Within r2SCAN, wz-ZnO with a cation-site Be concentration of 25% ((0001)-oriented film at +3% biaxial strain, single Zn$_{36}$Be$_{12}$O$_{48}$ special quasirandom structure) (remark: not checked against measurements) is found to have a static permittivity perpendicular to c (at fixed strain) of 10.02 and a static permittivity along c (at fixed strain) of 10.44. wurtzite AlN alloyed with B and Gd at 16.7% and 16.7% of the cation sites, respectively (zero pressure, one Al$_{32}$B$_8$Gd$_8$N$_{48}$ SQS) was studied in r2SCAN, where its static permittivity perpendicular to c (at fixed strain) equals 11.01 and its static permittivity along c (at fixed strain) equals 13.62. wurtzite ZnO with uncompensated vacancies on 4.17% of the O sites (stress-free, Zn48O46 cell) was studied in r2SCAN+rVV10 (remark: not checked against measurements), where its static permittivity perpendicular to c (at fixed strain) equals 9.21 and its static permittivity along c (at fixed strain) equals 9.92. Hf-substituted wurtzite Al$_{0.75}$Sc$_{0.25}$N (cation-site fraction 6.25%) with compensating cation vacancies (cation-site fraction 2.08%) ((0001)-oriented film at 0% biaxial strain, single Al$_{32}$Sc$_{12}$Hf$_3$N$_{48}$ special quasirandom structure) was studied in PBEsol (remark: not checked against measurements), where its static permittivity perpendicular to c (at fixed strain) equals 10.02 and its static permittivity along c (at fixed strain) equals 16.12. Within LDA, wurtzite GaN with Mg on 25% of the cation sites and Ge on 25% of the cation sites (stress-free, one quasi-random Ga24Mg12Ge12N48 cell) (remark: not checked against measurements) is found to have a static permittivity perpendicular to c (at fixed strain) of 9.89 and a static permittivity along c (at fixed strain) of 10.83. wz-Al$_{0.67}$Sc$_{0.33}$N with a cation-site B concentration of 16.7% (zero pressure, one Al$_{24}$Sc$_{16}$B$_8$N$_{48}$ SQS) was studied in HSE06, where its static permittivity perpendicular to c (at fixed strain) equals 10.78 and its static permittivity along c (at fixed strain) equals 16.23. wurtzite GaN alloyed with Zn and Zr at 16.7% and 16.7% of the cation sites, respectively ((0001)-oriented film at -2% biaxial strain, single Ga$_{32}$Zn$_8$Zr$_8$N$_{48}$ special quasirandom structure) was studied in PBEsol (remark: not checked against measurements), where its static permittivity perpendicular to c (at fixed strain) equals 11.67 and its static permittivity along c (at fixed strain) equals 14.21. Within LDA, wurtzite AlN alloyed with Mg and Ti at 8.33% and 8.33% of the cation sites, respectively ((0001)-oriented film at -3% biaxial strain, single Al$_{40}$Mg$_4$Ti$_4$N$_{48}$ special quasirandom structure) (remark: not checked against measurements) is found to have a static permittivity perpendicular to c (at fixed strain) of 8.57 and a static permittivity along c (at fixed strain) of 10.51. wurtzite AlN with Zn on 8.33% of the cation sites and Hf on 8.33% of the cation sites ((0001) film at +2% biaxial strain, one quasi-random Al40Zn4Hf4N48 cell) was studied in r2SCAN (remark: not checked against measurements), where its static permittivity perpendicular to c (at fixed strain) equals 8.96 and its static permittivity along c (at fixed strain) equals 12.00. wurtzite ZnO with Be on 8.33% of the cation sites ((0001) film at 0% biaxial strain, one quasi-random Zn44Be4O48 cell) was studied in LDA (remark: not checked against measurements), where its static permittivity perpendicular to c (at fixed strain) equals 9.05 and its static permittivity along c (at fixed strain) equals 9.81. wurtzite AlN alloyed with Ca and Si at 8.33% and 8.33% of the cation sites, respectively ((0001)-oriented film at 0% biaxial strain, single Al$_{40}$Ca$_4$Si$_4$N$_{48}$ special quasirandom structure) was studied in r2SCAN (remark: not checked against measurements), where its static permittivity perpendicular to c (at fixed strain) equals 8.41 and its static permittivity along c (at fixed strain) equals 9.96. Within r2SCAN, wz-GaN with a cation-site Lu concentration of 33.3% ((0001)-oriented film at 0% biaxial strain, single Ga$_{32}$Lu$_{16}$N$_{48}$ special quasirandom structure) (remark: not checked against measurements) is found to have a static permittivity perpendicular to c (at fixed strain) of 10.51 and a static permittivity along c (at fixed strain) of 12.98. Within PBEsol, wurtzite GaN alloyed with Ca and Si at 8.33% and 8.33% of the cation sites, respectively ((0001)-oriented film at +2% biaxial strain, single Ga$_{40}$Ca$_4$Si$_4$N$_{48}$ special quasirandom structure) (remark: not checked against measurements) is found to have a static permittivity perpendicular to c (at fixed strain) of 11.54 and a static permittivity along c (at fixed strain) of 11.97. Within r2SCAN+rVV10, wurtzite Al0.75Sc0.25N with Ga on 8.33% of the cation sites ((0001) film at +2% biaxial strain, one quasi-random Al32Sc12Ga4N48 cell) (remark: not checked against measurements) is found to have a static permittivity perpendicular to c (at fixed strain) of 9.53 and a static permittivity along c (at fixed strain) of 13.32. wurtzite AlN alloyed with Mg and Hf at 16.7% and 16.7% of the cation sites, respectively ((0001)-oriented film at +1% biaxial strain, single Al$_{32}$Mg$_8$Hf$_8$N$_{48}$ special quasirandom structure) was studied in LDA (remark: not checked against measurements), where its static permittivity perpendicular to c (at fixed strain) equals 9.41 and its static permittivity along c (at fixed strain) equals 13.40. wz-GaN with a cation-site Sc concentration of 25% ((0001)-oriented film at -1% biaxial strain, single Ga$_{36}$Sc$_{12}$N$_{48}$ special quasirandom structure) was studied in r2SCAN (remark: not checked against measurements), where its static permittivity perpendicular to c (at fixed strain) equals 10.25 and its static permittivity along c (at fixed strain) equals 12.12. wurtzite AlN with Zn on 16.7% of the cation sites and Si on 16.7% of the cation sites ((0001) film at +3% biaxial strain, one quasi-random Al32Zn8Si8N48 cell) was studied in PBEsol (remark: not checked against measurements), where its static permittivity perpendicular to c (at fixed strain) equals 9.96 and its static permittivity along c (at fixed strain) equals 11.01. wurtzite ZnO alloyed with Li and Ga at 4.17% and 4.17% of the cation sites, respectively (zero pressure, one Zn$_{44}$Li$_2$Ga$_2$O$_{48}$ SQS) was studied in PBEsol (remark: not checked against measurements), where its static permittivity perpendicular to c (at fixed strain) equals 9.81 and its static permittivity along c (at fixed strain) equals 10.68. wurtzite Al0.75Sc0.25N with Ga on 25% of the cation sites (stress-free, one quasi-random Al24Sc12Ga12N48 cell) was studied in r2SCAN+rVV10, where its static permittivity perpendicular to c (at fixed strain) equals 9.50 and its static permittivity along c (at fixed strain) equals 12.00. wurtzite Ga0.75Sc0.25N with B on 12.5% of the cation sites (stress-free, one quasi-random Ga30Sc12B6N48 cell) was studied in r2SCAN (remark: not checked against measurements), where its static permittivity perpendicular to c (at fixed strain) equals 11.96 and its static permittivity along c (at fixed strain) equals 14.33. wz-GaN with a cation-site Sc concentration of 50% ((0001)-oriented film at -2% biaxial strain, single Ga$_{24}$Sc$_{24}$N$_{48}$ special quasirandom structure) was studied in r2SCAN (remark: not checked against measurements), where its static permittivity perpendicular to c (at fixed strain) equals 10.84 and its static permittivity along c (at fixed strain) equals 13.43. Within r2SCAN, wz-ZnO with a cation-site Ca concentration of 25% ((0001)-oriented film at -1% biaxial strain, single Zn$_{36}$Ca$_{12}$O$_{48}$ special quasirandom structure) (remark: not checked against measurements) is found to have a static permittivity perpendicular to c (at fixed strain) of 8.29 and a static permittivity along c (at fixed strain) of 9.87. Within r2SCAN+rVV10, wz-BeO with a cation-site Mg concentration of 41.7% (zero pressure, one Be$_{28}$Mg$_{20}$O$_{48}$ SQS) (remark: not checked against measurements) is found to have a static permittivity perpendicular to c (at fixed strain) of 8.52, a static permittivity along c (at fixed strain) of 9.42, an optical permittivity perpendicular to c of 2.91 and an optical permittivity along c of 2.95. Within r2SCAN+rVV10, wz-Al$_{0.67}$Sc$_{0.33}$N with a cation-site Y concentration of 8.33% ((0001)-oriented film at -2% biaxial strain, single Al$_{28}$Sc$_{16}$Y$_4$N$_{48}$ special quasirandom structure) (remark: not checked against measurements) is found to have a static permittivity perpendicular to c (at fixed strain) of 9.98 and a static permittivity along c (at fixed strain) of 12.74.